Calculated properties

fluorite-type magnesium fluoride (-2% uniaxial strain parallel to [110]) was studied in GGA-PBE, where its me* equals 0.49 m_0. orthorhombic Al₂Ga₂P₃As in Amm2 (+5.4% shear deformation between [001] and [010]) was studied in GGA-PBEsol (remark: doubtful: the result may have an error that comes from the set-up or the analysis), where its me* equals 0.31 m_0. trigonal GeSi₅C₆ in P31m ((10-10) in-plane biaxial strain of +1%) was studied in DFT-LDA, where its me* equals 0.34 m_0. cubic sodium oxide in Pn-3m (keeping the Ag₂O lattice) was studied in r²SCAN, where its me* equals 0.30 m_0. MgZn3S2Se2 in P3m1 was studied in PBE+D3(BJ), where its me* equals 0.16 m_0. monoclinic SnZrMg₄O₈ in P2/m ((001) in-plane biaxial strain of +4.5%) was studied in rev-vdW-DF2, where its me* equals 0.37 m_0. Within GGA-PBE, trigonal Ga₂InScO₆ in P-3m1 is found to have a me* of 0.30 m_0. Within DFT-LDA, tetragonal Ti₃Sr₂BaO₉ in P4/mmm (-1.5% uniaxial strain parallel to [110]) is found to have a me* of 0.52 m_0. Within GGA-PBEsol, monoclinic NbLi₆AsO₈ in P2 is found to have a me* of 1.42 m_0. Within DFT-LDA, BaSrHfSnO6 in Pmmm (+1.6% uniaxial strain along [010], other dimensions held) is found to have a me* of 0.34 m_0. Within GGA-PBEsol, CaCN2 in R-3m is found to have a me* of 0.61 m_0. monoclinic Ti₂HfSiO₈ in Pm (+3% uniaxial strain parallel to [010]) was studied in GLLB-SC, where its me* equals 1.68 m_0. Ga4HfO8 in C2/m was studied in GGA-PBEsol, where its me* equals 0.31 m_0. Within revPBE, cubic SnSiO₄ in F-43m (keeping the GeSiO₄ lattice) is found to have a me* of 1.38 m_0. A 2D sheet of MoSSe was studied in GGA-PBEsol (remark: doubtful), where its me* equals 0.52 m_0. monoclinic GeSi₂O₆ in C2 was studied in GGA-PBEsol, where its me* equals 0.52 m_0. Within GGA-PBE, CsCl-type CsAu in Pm-3m is found to have a me* of 0.27 m_0. rutile HfO2 in P42/mnm (+2% uniaxial strain along [110]) was studied in GGA-PBEsol, where its me* equals 0.71 m_0. rhombohedral InSc₂Y₂N₅ in R3m (-2.25% uniaxial strain parallel to [0001]) was studied in GGA-PBEsol, where its me* equals 0.34 m_0. Within GGA-PBE, CdSnO3 in Pnma is found to have a me* of 0.14 m_0. monoclinic SnGe₂S₃ in Cm was studied in r²SCAN (remark: doubtful: the gap is so narrow that the bands may be inverted), where its me* equals 0.25 m_0. Within GGA-PBEsol, cubic Cu₄NBr in P-43m is found to have a me* of 0.45 m_0. rhombohedral lanthanum ferrite in R3m was studied in GGA-PBE (remark: doubtful), where its me* equals 4.24 m_0. Sn2GeSi3N8 in Pm was studied in r²SCAN, where its me* equals 0.33 m_0.